{"compound": "low-density a-InGaZnO4 model with ρ = 5.24 g·cm⁻³", "system": "O atom (neighbours Ga at 1.84 Å (which has 4 O), In at 2.11 Å (5 O), In at 2.12 Å (4 O); 2.98 Å from the defect) at an O vacancy (charge +2; the missing O was bonded to 2 In and 2 Zn; nearest metals Zn at 2.3 Å, In at 2.5 Å, Zn at 3.1 Å, Ga at 3.3 Å and In at 3.3 Å)", "method": "HSE06 on r²SCAN geometries", "remark": "such values missed their lab check; a learned potential made the glass", "¹⁷O quadrupole coupling C_Q (eQV_zz/h) [MHz]": 6.04, "EFG asymmetry parameter η": 0.30}